SCAN+rVV10 predicts that the neutral Vac_Se defect (site 1 of 3) in Hg3Se2Te (space group Pmm2) (24-atom supercell, referenced to the pure elements) (remark: doubtful: it includes the strain energy of another functional's geometry) has a formation energy of 1.75 eV.